Computed values

B2 AuZn in Pm-3m, -3.6% biaxial strain in the (001) plane by PBEsol+SOC => density of states within about 0.2 eV of the Fermi level 0.237 states/eV per atom, mean Fermi velocity 14.66 10⁵ m/s